Calculated properties

Calculations on an F atom (bonded to Hf of the surface; accepting an H bond from O) of reacted NF3 (split into FNO (with O from the slab, with no bond to the surface) and 2 × F (on Hf)) on HfO2(-111) (monoclinic, hydroxylated, 2.3 terminal OH + 2.3 bridging OH + 2.3 H2O per nm²) (adsorbed at an areal density of 0.76/nm²) with r2SCAN ΔSCF on r2SCAN+rVV10 geometries (remark: not checked against measurements; other products may be lower) yield a core-level F 1s binding-energy shift (relative to F bonded to N in gaseous NF3) of -5.69 eV, an initial-state part of the F 1s shift (relative to F bonded to N in gaseous NF3) of -3.83 eV and a final-state (screening) part of the F 1s shift (relative to F bonded to N in gaseous NF3) of -1.86 eV.

Calculations on an F atom (in C4F5; bonded to C; F-C 1.31 Å; one of 2 alike) of reacted hexafluorobutadiene (split into C4F5 (on N) and F (on Si)) on amorphous Si3N4 with 4.3 NH2 and 4.3 NH per nm² (coverage 0.86 per nm²) with PBEsol ΔSCF on r2SCAN+rVV10 geometries (remark: not checked against measurements; one small patch, and a learned potential made the glass; the surface is metastable, as it has a lower form; other products may be lower) yield a core-level F 1s binding-energy shift (relative to F bonded to C in gaseous C4F6, F-C 1.31 Å) of -2.29 eV.

With PBEsol ΔSCF on r2SCAN+rVV10 geometries, we obtain for an F atom (bonded to C; F-C 1.36 Å) of intact adsorbed hexafluorobutadiene on clean m-ZrO2(-111) (adsorbed at an areal density of 0.75/nm²) (remark: not checked against measurements; at best metastable, as a reacted form is lower) a core-level F 1s binding-energy shift (relative to F bonded to C in gaseous C4F6, 1.31 Å from its heavy neighbour) of -3.00 eV.

With PBEsol ΔSCF on r2SCAN+rVV10 geometries, we obtain for an F atom (bonded to 2 In of the surface) of reacted HF (split into F (on In) and H (on O)) on bare (111) slab of bixbyite-phase In2O3 (adsorbed at an areal density of 0.56/nm²) (remark: not checked against measurements; other products may be lower) a core-level F 1s binding-energy shift (relative to F bonded to H in gaseous HF) of -5.62 eV.